Computed values

transition-state theory with Eckart tunneling on ωB97M-V//ωB97X-D3(BJ) run on gas-phase reaction SiH2I2 + (CH3)3CNH2 → SiHI2NHC(CH3)3 + H2 (remark: this method missed its lab check on rates) finished: log10 of the bimolecular rate constant in cm³/(molecule·s) at 100 °C (high-pressure limit) = -33.7, log10 of the bimolecular rate constant in cm³/(molecule·s) at 200 °C (high-pressure limit) = -30.1, log10 of the bimolecular rate constant in cm³/(molecule·s) at 300 °C (high-pressure limit) = -27.7, log10 of the bimolecular rate constant in cm³/(molecule·s) at 400 °C (high-pressure limit) = -25.9
BEEF-vdW on rev-vdW-DF2 geometries run on diamond(111) fully terminated by H, one H per top-layer C atom, ordered monolayer of the alkyne C12H5F17 (C-H* + R-C≡CH → C-CH=CHR*, R = 1H,1H,2H,2H-perfluorodecyl), grafting density 3.04 molecules/nm², 1 per simulation cell (remark: not checked against measurements) finished: monolayer formation energy per molecule from the uncoated substrate and the vapor (negative values favorable) = -1.74 eV
PBEsol at r2SCAN's lattice run on gallium(III) arsenide (GaAs), N_As-v_Ga, charge -3, C3v symmetry, local vibrational mode: the 2nd highest of 2 finished: ω_harm (64-site cell, 1 k-point) = 300 cm-1
LAK on r2SCAN geometries run on amorphous oxide of In and Zn in the atomic ratio 1:2, Zn atom (bonded to 5 O at 1.93 to 2.24 Å), defect-free quenched configuration #7 (remark: such values missed their lab check; a learned potential made the glass) finished: zinc-67 quadrupolar coupling C_Q = -29.1 MHz
DD-r2SCAN run on alpha-quartz SiO2 (space group P3221), Ga on Si's site next to N on O's site, in its lowest form at each charge (remark: not checked against measurements) finished: (0/1−) CTL above the VBM = 4.78 eV, dε(0/-1)/dP, referenced to the VBM = -12 meV/GPa, d[EC − ε(0/-1)]/dP = 141 meV/GPa
HISS run on hydrogen interstitial (H_i) in a-In-Sn-Zn-O with In:Sn:Zn = 4:1:1 (remark: a learned potential made the glass; not checked against measurements) finished: site-to-site standard deviation of the charge transition level ε(+1/-1) with the -1 state restricted to the hydride = 0.22 eV
RPBE run on bulk diffusion of In in Rh (remark: the same calculation in r2SCAN missed its lab check) finished: Ea (diffusion, incl. any defect formation) = 3.17 eV
r2SCAN with semicore states run on amorphous In-Zn oxide (In:Zn = 1:5), O atom (bonded to 2 In and 2 Zn at 1.90 to 2.28 Å), defect-free, quenched sample 3 (remark: such values missed their lab check; a learned potential made the glass) finished: NQCC C_Q for ¹⁷O = -2.66 MHz
HSE06 run on 4H-silicon carbide, S_C defect, 4H polytype, charge +1, spin 1/2, on the hexagonal site of C, about Cs symmetry, nucleus: C with 4 Si at 1.84 to 1.89 Å, 1.84 Å from the atom with the most spin finished: ¹³C hyperfine tensor eigenvalue with the smallest absolute value = 35.1 MHz, intermediate-magnitude principal value of the ¹³C hyperfine tensor = 35.5 MHz, ¹³C hyperfine principal value Azz (largest in magnitude) = 37.7 MHz, core-polarization contribution to the ¹³C isotropic hyperfine coupling constant = 1.03 MHz
r²SCAN run on iridium (Ir) (space group Fm-3m), brittle cleavage along a (111) sheet of Ag solutes occupying Ir lattice sites, Ag areal density 3.91 nm⁻², i.e. 1 per 4 in-plane primitive cells, uncharged cell, interlayer spacing 2.22 Å at the cut finished: unrelaxed W_sep at large separation = 4.606 J m-2
r²SCAN run on MgZnO2 (space group Pmc21), Na on Zn's site, an ordered alloy finished: distance between Na and its nearest neighbor O in the 0 charge state = 2.14 Å, Δr(Na) from the lattice site, q = 0 = 0.08 Å
r2SCAN with a full core hole run on amorphous Ga-Zn oxide (Ga:Zn = 2:1), O atom (neighbours Ga at 1.83 Å (which has 4 O), Ga at 1.85 Å (4 O), Zn at 1.97 Å (4 O); 3.06 Å from the defect) at an O vacancy (charge +2; the missing O was bonded to 3 Ga; nearest metals Ga at 2.7 Å, Ga at 2.7 Å, Ga at 3.3 Å, Zn at 3.3 Å and Ga at 3.3 Å), 1 eV broadening, energy scale calibrated to ZnO's measured peak (remark: such values missed their lab check; a learned potential made the glass) finished: O K-edge XANES onset energy at σ = 0.25 Mb = 532.70 eV, normalized first moment of the O K-edge XAS spectrum over 528–548 eV = 538.79 eV, O K-edge XANES peak energy (peak 1 of 4) = 534.4 eV, O K-edge photoabsorption peak location (no. 2 of 4) = 542.8 eV, O K-edge XANES peak position (peak 3 of 4) = 545.0 eV, energy position of peak 4 of 4 in the O K-edge X-ray absorption near-edge structure = 547.2 eV
DD-PBE0 on HSE06 geometries run on gallium(III) phosphide (GaP), Te_P-v_P, charge +1, spin 1/2, about C1 symmetry, nucleus: P with 4 Ga at 2.35 to 2.38 Å, 2.38 Å from the atom with the most spin (remark: this charge is never the stable one) finished: Voronoi spin population of the atom = 0.051 electrons
r²SCAN run on interstitial O near the interface of orthorhombic Hf0.5Zr0.5O2(100) on amorphous SiO2, 0.8 Å into the amorphous SiO2 from interface 2, bonded to 1 O + 1 Si at charge +2, bonded to 1 Hf + 2 Si at charge -2 (remark: one site in one model; the same calculation in HSE06 missed its lab check) finished: trap energy above the o-Hf0.5Zr0.5O2 valence band maximum, +1/0 transition = 0.70 eV
r2SCAN+rVV10 run on clean C54-TiSi2(001) slab, surface Ti atom (bonded to 8 Si, and to N of the adsorbate; 0.2 Å above the adsorbate-free surface's top heavy atom; one of 2 alike) beside intact adsorbed ZrCp(NMe2)3, surface coverage 0.64 nm⁻² (remark: the thin slab distorts; the surface is metastable, as it has a lower form; at best metastable, as a reacted form is lower) finished: smallest bond length d(Ti–Si) = 2.63 Å, longest Ti-Si bond distance = 2.96 Å, surface–adsorbate Ti–N bond length = 2.22 Å
ωB97M-V/SMD//B3LYP-D4 run on HF cleavage of Si-C in Si(OH)3-CH2F(aq), a cluster model of a low-κ film as made or after plasma, associative attack at 1 molar etchant, with 3 more water molecules included explicitly (remark: this method missed its lab check; the change with temperature is unreliable) finished: activation free energy at 80 °C (largest rise from the reactants or any earlier minimum) = 158.5 kJ/mol, common logarithm of the transition-state theory (TST) rate per bond per second in 1 molar etchant at 80 °C = -10.6
r2SCAN+rVV10 on rev-vdW-DF2 geometries run on clean AlN(10-10), ordered monolayer of the phosphonic acid C6H6F9O3P (R-PO(OH)2 → RPO3H* + H*, R = 1H,1H,2H,2H-perfluorohexyl, H* on a surface anion), grafting density 2.59 molecules/nm², 2 per simulation cell (remark: not checked against measurements; protons moved, so the layer isn't quite the equation's product) finished: monolayer formation energy per molecule from the uncoated substrate and the vapor (negative values favorable) = -7.33 eV
rev-vdW-DF2 run on reaction AlH(iPr-amd)* → Al(iPr-amd)* + H* on Al-terminated NiAl(100), iPr-amd: N,N'-diisopropylacetamidinate finished: breaking Al-H bond distance at the TS = 3.06 Å, ν_imag of the transition state (magnitude, slab frozen) = 422 cm-1, zero-point energy correction to the forward activation energy = -0.03 eV
r2SCAN+rVV10 run on shorted capacitor with a tetragonal PbTiO3 (001) ferroelectric layer (P4mm) on SrRuO3(001) and under SrVO3(001), each electrode SrO-terminated at the film, 17 cation planes thick, ending in TiO2, cubic perovskite SrRuO3 and cubic perovskite SrVO3 strained to fit the film, abrupt single-domain model, polarized away from the top interface, at the interface that the polarization points toward (remark: not checked against measurements) finished: vertical distance between the outermost film cations and the electrode's surface plane = 1.94 Å, interface-plane rumpling on the electrode side = 0.26 Å, electrode Bader charge (half nearest the interface) = -0.18 e/nm², mean O Bader charge (outermost O sites of the film) = -1.29 e, largest outward offset of the film's O from its terminal cation layer = -0.18 Å
rev-vdW-DF2 run on the reaction Ru(PF3)5* → Ru(PF3)4* + PF3* on Ru(0001) precovered with 7.5 H per nm², 1.59 nm² cell (remark: this method missed its lab check on clean surfaces' barriers; the barrier may be too high, as the path starts above the reactants' lowest state; no saddle was found on the path; the clean surface's value is doubtful) finished: coverage-induced shift of the proposed path's energy maximum (vs. clean surface, gas-phase reference) = 0.64 eV
r2SCAN on HSE06 geometries run on tetragonal STO, Cr_Ti defect, charge 0, spin 1, about C1 symmetry, nucleus: O with 1 Ti at 1.92 Å, 1 Cr at 1.96 Å and 2 Sr at 2.68 to 2.69 Å, 1.96 Å from the atom with the most spin (remark: some of the distortion may be the host's own) finished: ¹⁷O quadrupolar coupling constant CQ = -2.80 MHz, Voronoi spin population of the atom = 0.038 electrons
r²SCAN run on amorphous In-Ga-Zn-O (In:Ga:Zn = 2:1:3), In atom (neighbours O at 2.06, 2.07, 2.12, 2.28 and 2.51 Å; nearest metal Ga at 2.90 Å; 4.53 Å from the defect) at an O vacancy with one H 2.9 Å away (charge 0; as H on metal; the missing O was bonded to 3 In; the metals nearest to the vacant site are In at 2.1 Å, In at 2.5 Å, In at 2.6 Å, Ga at 2.7 Å and Ga at 3.1 Å) (remark: not checked against measurements; a learned potential made the glass; the structure isn't a minimum in HSE06; it may ionize in a larger cell; this method's Ga and In couplings were 30 to 70% too small in two measured radicals; the isotropic part lacks core polarization; this form is never the stable one in HSE06) finished: isotropic part of the ¹¹⁵In hyperfine tensor = 97.5 MHz, smallest-magnitude principal value of the ¹¹⁵In hyperfine tensor = 96.9 MHz, middle eigenvalue of the In-115 hyperfine matrix (ordered by magnitude) = 97.0 MHz, ¹¹⁵In hyperfine coupling tensor principal component (largest in magnitude) = 98.7 MHz
r2SCAN on HSE06 geometries run on monoclinic HfO2 (space group P21/c), Ba on Hf's site next to interstitial F, charge 0, spin 1/2, about C1 symmetry, nucleus: O with 1 O at 1.45 Å, 2 Hf at 2.09 to 2.77 Å and 1 Ba at 2.70 Å, part of the defect, 4.78 Å from the atom with the most spin (remark: a lower, rearranged state exists; in a test radical the isotropic part was over 25% off the all-electron value) finished: Fermi contact hyperfine coupling a_iso of ¹⁷O = -1.37 MHz, anisotropic part b of the ¹⁷O hyperfine interaction (A∥ = a_iso + 2b) = -1.59 MHz
LAK ΔSCF on r2SCAN geometries run on amorphous In-Ga-Zn-O (In:Ga:Zn = 3:2:1), Ga atom (neighbours O at 1.83, 1.83 and 1.84 Å; H at 1.57 Å; nearest metal Ga at 2.96 Å; 1.57 Å from the defect) at interstitial H (charge -1; as H on metal; nearest metals Ga at 1.6 Å, Zn at 1.8 Å, Ga at 2.9 Å, Ga at 3.2 Å and In at 3.4 Å) (remark: not checked against measurements; a learned potential made the glass; usually not the lowest form at this charge; without the cell's charged background, about 0.2 eV higher per unit of positive charge) finished: ΔEB(Ga 2p) with respect to the pristine-film Ga average = -0.20 eV
r2SCAN ΔSCF on r2SCAN+rVV10 geometries run on bare Mo(110), B atom (in B2H5; bonded to 3 H and B, and to 3 Mo of the surface) of the adsorbed product of the step B2H6 → H* + B2H5* (B2H6 dissociates at its B-H bond), coverage 0.89 per nm² (remark: its lab check passed, but had no case like this; the product may have lower forms) finished: B 1s binding energy (referenced to the Fermi level, calibrated to one measured line) = 189.47 eV
binary-encounter-Bethe (BEB) theory on G0W0 levels//ωB97X-D3(BJ) run on gaseous TaClBr2, name: dibromochlorotantalum (remark: not checked against measurements; a ground state's spin is unsure) finished: peak total electron-impact ionisation cross-section = 17.1 Å², electron energy E_max at peak ionization cross section = 62 eV
RPBE + harmonic transition-state theory on rescaled r2SCAN geometries and vibrations run on tantalum disilicide (TaSi2) (space group P6222), B interstitial migration, fastest diffusion direction, in the (001) plane, p(B2H6) = p(H2) = 1 bar, assuming a dilute solution and no compound formation (remark: not checked against measurements) finished: log₁₀ of the permeability Φ (atoms m⁻¹ s⁻¹) at 100 °C = -17.7, log₁₀ of the permeability Φ (atoms m⁻¹ s⁻¹) at 400 °C = 2.5, log₁₀ of the permeability Φ (atoms m⁻¹ s⁻¹) at 800 °C = 12.1
DD-RSH-CAM run on ordered AlSb0.75As0.25 (space group P-43m), Cu_Al defect, alloy with ordered site occupancies (remark: this method missed its lab check on levels) finished: emission FWHM at 300 K for electron capture in charge state -1 = 0.22 eV
optB86b-vdW on r2SCAN geometries run on Mo3Si (space group Pm-3n), K migration by the vacancy mechanism, on Mo's site, paired with a vacancy of Mo, rich limits set by the pure elements or spontaneous vacancies, ignoring other compounds (remark: the same calculation in r2SCAN missed its lab check; diffusion in real samples may be far faster) finished: diffusion activation energy at the equilibrium vacancy concentration under Mo-rich conditions = 4.09 eV, diffusion activation energy at the equilibrium vacancy concentration under Si-rich conditions = 3.68 eV
RPBE on r2SCAN geometries run on substitutional Re on the Ni site in amorphous Ni60Nb40, arithmetic mean over sites (remark: not checked against measurements; a learned potential made the glass; only 2 sites gave a value; sites were chosen for an easy hop of the host's atom) finished: attractive interaction energy with a neighbouring Ni vacancy (negative if repulsive) = 0.06 eV, jump barrier into an adjacent nickel vacancy = 0.23 eV
B3LYP-D4/C-PCM run on earliest intermediate in F⁻ cleavage of Ge–Si in the SiGe model cluster GeH2(SiH3)–SiH3 (aqueous), 6 further explicit waters, etchant at 1 mol/L, direct path with no adduct; at this point: with the bond broken and a new group on the center finished: Ge–Si distance to the leaving group = 3.491 Å, Ge–F bond distance (new bond) = 1.872 Å, new bond–leaving group bond angle = 161 °
r2SCAN+rVV10 run on layered hexagonal GaN co-doped with 8.33 cat% Ca and 8.33 cat% Hf, held flat, on a wurtzite-phase (0001) template at 0% epitaxial strain, single quasirandom Ga40Ca4Hf4N48 supercell finished: ECN of N = 3.0, mean interatomic distance from N to its bonded neighbors = 1.886 Å